First-principles data

Al₃Ni₂La₃ in Cmcm, orthorhombic / r²SCAN / density of states at the Fermi energy: 0.84 per eV per atom
Ba3Ag9Al2 in Immm / r²SCAN / density of states at the Fermi energy: 0.48 per eV per atom